Simulation summary

Crystal, Space group, Theory, B0 [GPa]
hexagonal Co₄Fe₃Ni, "P-6m2, hexagonal", MEAM (force field), 208
trigonal Ba₃Zr₂PbO₉, "P-3m1, trigonal", MACE-MPA-0 (machine-learned potential), 132